Simulation summary

the second transition state in the aqueous cleavage of the Si-Si bond of SiH2(OH)-SiH3 (a cluster model of silicon) by HF with H3O⁺, 3 further explicit waters, etchant at 1 mol/L, its parts already together, associative path; at this point: Si-Si breaks and 3 H transfers by B3LYP-D4/C-PCM -> Si-Si bond distance (bond to the leaving group) 2.950 angstrom, imaginary-mode frequency ν_i (magnitude) 136 cm-1